With DD-RSH-CAM, we obtain for Mo-site Sc in 2H-MoSe2 in No. 194 (remark: less sure for a partly filled d or f shell; a charge may not be stable; this method missed its lab check) a triple acceptor level (3-/2-) above Ev of 1.36 eV and a triple acceptor level (3-/2-) below Ec of 0.03 eV.
With HSE06 hybrid DFT, we obtain for the complex formed by a substitutional S atom and a substitutional C atom in c-Si (total spin moment of 1 μB in the +1 charge state and 0 μB in the 0 charge state) a donor level (0/+) above Ev of 0.42 eV and a donor level (0/+) below Ec of 0.72 eV.
With DD-RSH-CAM, we obtain for Ir on Mg's site in rutile MgF2 in P42/mnm (remark: spin-orbit coupling matters here, and is left out; less sure for a partly filled d or f shell; the carriers may be the host's own; a charge may not be stable; the host's gap may be too wide) a triple donor level (2+/3+) above Ev of 2.28 eV and a triple donor level (2+/3+) below Ec of 11.93 eV.
With r²SCAN+rVV10 with HSE06 band edges, we obtain for P at an interstitial site in hexagonal BN (remark: a lower state may be missing; an unsure finite-size correction; the host's gap may be too narrow) a transition level (3-/-) above Ev of 4.54 eV and a transition level (3-/-) below Ec of 0.98 eV.